Computed values

Calculations on C on Ge's site next to N on Ge's site in diamond-cubic Ge (Fd-3m) (in its lowest form at each charge) with HSE06 yield a relaxation volume ΔV$_{rel}$ of the -2 charge state, Fermi energy at the valence band edge of -13.0 Å³, a V$_{rel}$ (q = -2, E$_{F}$ = CBM) of -29.4 Å³, a lowest (most negative or least positive) strain derivative of the formation energy among defect orientations, (001) biaxial tension, charge state -2, Fermi level at the valence band maximum of 4 meV/%, a biaxial strain coefficient of the defect formation energy ((001) plane, tensile positive), highest value over all orientations, charge state -2, Fermi energy at the valence-band edge of 190 meV/%, a lowest slope of formation energy vs. tensile strain among defect orientations, uniaxial stress along [110], charge -2, Fermi level at the valence band maximum of -43 meV/% and a max ∂E$_{form}$/∂ε for [110] uniaxial stress, tension positive, maximum taken over orientations, charge state q = -2, ε$_{F}$ = VBM of 173 meV/%.

Calculations on an aluminum–aluminum defect pair (Al$_{\mathrm{Si}}$–Al$_{\mathrm{Si}}$) in 3C-SiC (in its lowest form at each charge) with r2SCAN (remark: not checked against measurements) yield a relaxation volume ΔV$_{rel}$ of the -1 charge state, Fermi energy at the valence band edge of 7.3 Å³, a V$_{rel}$ (q = -1, E$_{F}$ = CBM) of 7.8 Å³, a lowest (most negative or least positive) strain derivative of the formation energy among defect orientations, (001) biaxial tension, charge state -1, Fermi level at the valence band maximum of -165 meV/%, a biaxial strain coefficient of the defect formation energy ((001) plane, tensile positive), highest value over all orientations, charge state -1, Fermi energy at the valence-band edge of -90 meV/%, a lowest slope of formation energy vs. tensile strain among defect orientations, uniaxial stress along [110], charge -1, Fermi level at the valence band maximum of -94 meV/% and a max ∂E$_{form}$/∂ε for [110] uniaxial stress, tension positive, maximum taken over orientations, charge state q = -1, ε$_{F}$ = VBM of -2 meV/%.

With r2SCAN, we obtain for gallium-site titanium (Ti$_{\mathrm{Ga}}$) in cubic GaSb (in its lowest form at each charge) (remark: not checked against measurements) a defect relaxation volume for q = 0 of 7.8 Å³, a min. slope of formation energy vs. (001) biaxial tensile strain across orientational variants of the defect, charge 0 of -39 meV/%, an upper bound over defect orientations of the formation energy change per unit tensile biaxial strain in the (001) plane, defect charge 0 of -11 meV/%, a strain sensitivity of the defect formation energy under [110] uniaxial tensile stress, signed minimum over orientations (q = 0) of -19 meV/% and a strain sensitivity of the defect formation energy under [110] uniaxial tensile stress, signed maximum over orientations (q = 0) of -5 meV/%.

With r2SCAN, we obtain for a carbon–carbon defect pair (C$_{\mathrm{B}}$–C$_{\mathrm{B}}$) in BN (F-43m) (in its lowest form at each charge) (remark: not checked against measurements) a defect relaxation volume for q = 0 of 2.6 Å³, a min. slope of formation energy vs. (001) biaxial tensile strain across orientational variants of the defect, charge 0 of -141 meV/%, an upper bound over defect orientations of the formation energy change per unit tensile biaxial strain in the (001) plane, defect charge 0 of -18 meV/%, a strain sensitivity of the defect formation energy under [110] uniaxial tensile stress, signed minimum over orientations (q = 0) of -98 meV/% and a strain sensitivity of the defect formation energy under [110] uniaxial tensile stress, signed maximum over orientations (q = 0) of 80 meV/%.

Calculations on a gallium–magnesium defect pair (Ga$_{\mathrm{Si}}$–Mg$_{\mathrm{Si}}$) in α-quartz SiO$_{2}$ (in its lowest form at each charge) with r2SCAN (remark: not checked against measurements) yield a defect relaxation volume for q = 0 of 9.8 Å³.

Calculations on a carbon–germanium defect pair (C$_{\mathrm{N}}$–Ge$_{\mathrm{Si}}$) in β-Si$_{3}$N$_{4}$ (P6$_{3}$/m) (in its lowest form at each charge) with r2SCAN (remark: not checked against measurements) yield a relaxation volume ΔV$_{rel}$ of the +1 charge state, Fermi energy at the valence band edge of 5.3 Å³, a V$_{rel}$ (q = +1, E$_{F}$ = CBM) of 7.6 Å³, a rate of change of the formation energy with equibiaxial tensile strain in (001), charge +1, Fermi level at the top of the valence band of -324 meV/%, a lowest slope of formation energy vs. tensile strain among defect orientations, uniaxial stress along [100], charge +1, Fermi level at the valence band maximum of -100 meV/% and a max ∂E$_{form}$/∂ε for [100] uniaxial stress, tension positive, maximum taken over orientations, charge state q = +1, ε$_{F}$ = VBM of -83 meV/%.

With HSE06, we obtain for a magnesium–magnesium defect pair (Mg$_{\mathrm{Al}}$–Mg$_{\mathrm{Al}}$) in alpha-Al$_{2}$O$_{3}$ (R-3c) (in its lowest form at each charge) (remark: not checked against measurements) a defect relaxation volume for q = 0 of 10.3 Å³.

With DD-r2SCAN, we obtain for a gold–gallium defect pair (Au$_{\mathrm{Si}}$–Ga$_{\mathrm{Si}}$) in diamond cubic Si (in its lowest form at each charge) a relaxation volume ΔV$_{rel}$ of the -1 charge state, Fermi energy at the valence band edge of 6.1 Å³, a V$_{rel}$ (q = -1, E$_{F}$ = CBM) of 8.8 Å³, a lowest (most negative or least positive) strain derivative of the formation energy among defect orientations, (001) biaxial tension, charge state -1, Fermi level at the valence band maximum of -96 meV/%, a biaxial strain coefficient of the defect formation energy ((001) plane, tensile positive), highest value over all orientations, charge state -1, Fermi energy at the valence-band edge of -24 meV/%, a lowest slope of formation energy vs. tensile strain among defect orientations, uniaxial stress along [110], charge -1, Fermi level at the valence band maximum of -121 meV/% and a max ∂E$_{form}$/∂ε for [110] uniaxial stress, tension positive, maximum taken over orientations, charge state q = -1, ε$_{F}$ = VBM of 31 meV/%.